First-principles data

## a-SiO2 with OH coverage of 4.1 nm⁻², surface O atom (bonded to Si, and to Sb of the adsorbate; 0.4 Å below the adsorbate-free surface's top heavy atom; one of 2 alike) beside the adsorbed product of the step O-H* + O-SbCl2* → (O)2SbCl* + HCl (earlier: SbCl3 binds at O-H and loses Cl as HCl), 0.69 nm⁻² coverage
r²SCAN ΔSCF on r²SCAN+rVV10 geometries results
remark: its lab check passed, but had no case like this; one small patch, and a learned potential made the glass; the surface is metastable, as it has a lower form; the product may have lower forms
ΔBE_initial(O 1s) vs. substrate peak: -0.29 eV

## amorphous HfO2 with 6.7 F per nm², O atom (bonded to H and O, and to Hf of the surface; donating an H bond to F; one of 2 alike) of intact adsorbed H2O2, coverage 0.84 per nm²
r²SCAN ΔSCF on r²SCAN+rVV10 geometries results
remark: not checked against measurements; one small patch, and a learned potential made the glass; the surface is metastable, as it has a lower form; a bond of the surface opens
initial-state contribution to the O 1s core-level shift relative to O bonded to H and O in gaseous H2O2: 2.18 eV